formula  functional  shortest C–Ir bond length between adsorbate and surface [Å]  shortest N–Ir bond length between adsorbate and surface [Å]  C–C bond distance in the adsorbate [Å]  maximum C–N bond distance in the adsorbate [Å]
CH3CNHCH3 adsorbed on the Ir (111) facet  rev-vdW-DF2  2.09  2.13  1.51  1.49